crystal  system  method  remark  ΔE for moving the solute from its most stable bulk Ir site to the segregation site (negative = downhill) [eV]
Ru solute diffusion along the fcc-Ir Σ7 (321)/[-111] symmetric tilt GB  -  RPBE  the same calculation in r2SCAN missed its lab check; not relaxed in its magnetic state  -0.02
N diffusion along the coincidence interface of Ir(111) with two sheets of graphene  graphene strained by -0.5% and -0.5% to fit a 13:16 surface-cell match at 13.9° rotation  rev-vdW-DF2  the same calculation in r2SCAN missed its lab check; an idealized interface  -2.89